- CaTi2S4 [C2/m]: r²SCAN mean Bader atomic volume of calcium 13.5 Å3, mean Bader atomic volume of titanium 9.7 Å3, mean Bader atomic volume of sulfur 27.7 Å3
- tetragonal Mg2Ni [I4/mcm]: r²SCAN rigidity modulus 33.9 GPa, Young modulus 87.1 GPa, negative ratio of transverse to axial strain 0.29, volumetric mass density 3.54 g/cm³, bulk modulus under hydrostatic loading 67.7 GPa, universal anisotropy factor AU 0.55 [experimental value: Mg2Ni (Mg2Ni type, P6222): density 3.46 g/cm³]
- monoclinic magnesium chromate(VI) [C2/m]: r²SCAN pressure coefficient of the band gap dE_g/dP -2.2 meV/GPa, computed band gap volume deformation potential 0.21 eV, computed direct band gap deformation potential ∂Eg,dir/∂ln V 0.21 eV, bulk modulus under hydrostatic loading 95.9 GPa
- CaZrO3 [R-3]: r2SCAN shifted to the HSE06 gap index of refraction at 589 nm for light polarized perpendicular to the c-axis 1.97, nc(589 nm) 1.89 [experimental value: CaZrO3 (orthorhombic perovskite, Pnma): refractive index 2.06 (at 589 nm, greatest principal value)]
- hexagonal Gd3RhAu2In3 [P-62m]: r²SCAN cell volume per atom 22.7 A^3/atom
- Ti3NiIr2In2Ga [Amm2]: r²SCAN Ti 3d partial density of states at the Fermi level per eV per Ti atom 0.37, Ni 3d partial density of states at the Fermi level per eV per Ni atom 0.22, Ir 5d partial density of states at the Fermi level per eV per Ir atom 0.082, In 5s partial density of states at the Fermi level per eV per In atom 0.007, In 5p partial density of states at the Fermi level per eV per In atom 0.11, Ga 4s partial density of states at the Fermi level per eV per Ga atom 0.008
- triclinic MgAl2Si6O16 [P1]: r²SCAN electron DOS effective mass 0.60 m₀, Nc at 300 K 1.2e+19 per cm³, energy of the next conduction band above the lowest one 1.84 eV, hole effective mass mp* 7.9 m₀, hole DOS mass mdh 13 m₀, valence-band effective DOS at 300 K 1.2e+21 per cm³
- orthorhombic Zn2InGa5 [Immm]: r²SCAN elastic modulus c11 69.1 GPa, elastic modulus c12 50.7 GPa, elastic modulus c13 36.8 GPa, elastic modulus c22 85.0 GPa, elastic modulus c23 54.5 GPa, elastic modulus c33 79.0 GPa
- tetragonal CaRuIn5 [P4/mmm]: r²SCAN EFG Vzz (Ca) -0.06 ×10²¹ V/m², EFG asymmetry (Ca) 0.00, modulus of the calcium nuclear quadrupole coupling e²Qq/h 0.056 MHz, highest Ca NQR frequency 0.012 MHz
- trigonal Sc2Rh3Zn [P-3m1]: r²SCAN DOS at EF 0.23 per eV per atom
- monoclinic Sr5PdPt [P21/m]: r²SCAN DOS at EF 0.52 per eV per atom
- monoclinic C14H8Se2 [P21/c]: r2SCAN+rVV10 rigidity modulus 5.1 GPa, Young modulus 13.3 GPa, negative ratio of transverse to axial strain 0.30, volumetric mass density 2.03 g/cm³, bulk modulus under hydrostatic loading 10.8 GPa, universal anisotropy factor AU 5.6